Ta (Im-3m), F migration by the interstitial mechanism, under 1 bar each of HF and H2, as if the solution stayed dilute and no compound formed by r²SCAN + harmonic transition-state theory (remark: not checked against measurements) → common logarithm of the permeability coefficient in atoms per metre per second at 100 °C -1.4, common logarithm of the permeability coefficient in atoms per metre per second at 400 °C 7.1, common logarithm of the permeability coefficient in atoms per metre per second at 800 °C 11.1
AlIr (Pm-3m, No. 221), interstitial Cl (Cl_i) diffusion, in 1 bar HCl + 1 bar H2, dilute limit assumed, compound phases excluded by r²SCAN+rVV10 + harmonic transition-state theory on rescaled r²SCAN geometries and vibrations (remark: not checked against measurements; the real crystal is probably full of vacancies, unlike this ideal one; the small cell strains the interstitial, raising its energy; the small cell strains the saddle, raising its energy) → common logarithm of the permeability coefficient in atoms per metre per second at 100 °C -118.5, common logarithm of the permeability coefficient in atoms per metre per second at 400 °C -58.0, common logarithm of the permeability coefficient in atoms per metre per second at 800 °C -29.9
titanium trialuminide (TiAl3) (I4/mmm, No. 139), interstitial Cl (Cl_i) diffusion, fastest diffusion direction, in the (001) plane, p(HCl) = p(H2) = 1 bar, assuming a dilute solution and no compound formation by RPBE + harmonic transition-state theory on rescaled r²SCAN geometries and vibrations (remark: not checked against measurements) → common logarithm of the permeability coefficient in atoms per metre per second at 100 °C -50.1, common logarithm of the permeability coefficient in atoms per metre per second at 400 °C -20.1, common logarithm of the permeability coefficient in atoms per metre per second at 800 °C -6.2
ruthenium metal (Ru) (P63/mmc, No. 194), interstitial F (F_i) diffusion, fastest diffusion direction [001], 1 bar F2, dilute limit assumed, compound formation neglected by PBEsol + harmonic transition-state theory on rescaled r²SCAN geometries and vibrations (remark: not checked against measurements; reaching this path from the most stable site may cost more) → common logarithm of the permeability coefficient in atoms per metre per second at 100 °C -37.9, common logarithm of the permeability coefficient in atoms per metre per second at 400 °C -13.1, common logarithm of the permeability coefficient in atoms per metre per second at 800 °C -1.6
nickel monosilicide (NiSi) (Pnma, No. 62), interstitial F (F_i) diffusion, via kick-out of Si by F, along the fastest direction [010], p(HF) = p(H2) = 1 bar, assuming a dilute solution and no compound formation by RPBE + harmonic transition-state theory on rescaled r²SCAN geometries and vibrations (remark: not checked against measurements) → common logarithm of the permeability coefficient in atoms per metre per second at 100 °C -37.9, common logarithm of the permeability coefficient in atoms per metre per second at 400 °C -13.0, common logarithm of the permeability coefficient in atoms per metre per second at 800 °C -1.4
tungsten (W) (Pm-3n, No. 223), interstitial H (H_i) diffusion, over-barrier hopping only, P_H2 = 1 bar, extrapolated from the dilute limit, compound precipitation ignored by PBEsol + harmonic transition-state theory on rescaled r²SCAN geometries and vibrations (remark: the same calculation in r2SCAN missed its lab check on activation energies) → common logarithm of the permeability coefficient in atoms per metre per second at 100 °C 9.6, common logarithm of the permeability coefficient in atoms per metre per second at 400 °C 13.8, common logarithm of the permeability coefficient in atoms per metre per second at 800 °C 15.8
OsAl (Pm-3m), C migration by the interstitial mechanism, under 1 bar each of CH4 and H2, as if the solution stayed dilute and no compound formed by r²SCAN + harmonic transition-state theory (remark: not checked against measurements) → common logarithm of the permeability coefficient in atoms per metre per second at 100 °C -30.6, common logarithm of the permeability coefficient in atoms per metre per second at 400 °C -4.6, common logarithm of the permeability coefficient in atoms per metre per second at 800 °C 7.7